transition-state theory on r²SCAN+rVV10 predicts that the reaction MoCl5 → MoCl4* + Cl* at a full inhibitor layer of (dimethylamino)trimethylsilane (bound by SiMe3(NMe2) → SiC4H12N* + CH3*; 1.1 per nm²) on bare W-terminated (0001) surface of WC (in-plane cell area 0.88 nm², pressure of the gas 10 Pa) (remark: not checked against measurements; an upper limit; with estimated vibrations) has a log10 of the reaction probability per collision (400 °C) of 0.0.
transition-state theory on optB88-vdW//r²SCAN+rVV10 predicts that the reaction [C3H4F3S]* + MoCl5 → Cl* + [C3H4F3S]MoCl4 at a full inhibitor layer of CF3C2H4SH (bound by CF3C2H4SH → C3H4SF3* + ½ H2; 5.6 per nm²), less one molecule per cell, on bare TiN(100) (1.78 nm² cell, gas at 10 Pa) (remark: not checked against measurements; from a constrained structure, not a true saddle; the top may be a constrained point on the way into the layer; with estimated vibrations) has a log10 of the reaction probability per collision (400 °C) of -12.6.
transition-state theory on rev-vdW-DF2//r²SCAN+rVV10 predicts that the reaction N-H* + Ru(dmpd)2 → N-Ru(dmpd)* + Hdmpd (Ru(dmpd)2 = bis(2,4-dimethylpentadienyl)ruthenium) on amorphous Si3N4 with surface densities of 4.3 NH2 and 4.3 NH per nm² (in-plane cell area 1.16 nm², pressure of the gas 10 Pa) (remark: this method missed its lab check on sticking probabilities; its edge-sharing tetrahedra may be unusually reactive; one patch of a glass that a learned potential made; the slab has a lower form) has a log10 of the reaction probability per collision (250 °C) of -9.7.
transition-state theory on optB88-vdW//r²SCAN+rVV10 predicts that the reaction [C6H6N]* + MoCl5 → Cl* + [C6H6N]MoCl4 at a full inhibitor layer of aniline (bound by aniline → C6H6N* + H*; 4.5 per nm²) on bare C54 TiSi2(001) surface (in-plane cell area 1.57 nm², pressure of the gas 10 Pa) (remark: not checked against measurements; from a constrained structure, not a true saddle; the slab has a lower form; with estimated vibrations) has a log10 of the reaction probability per collision (400 °C) of -15.4.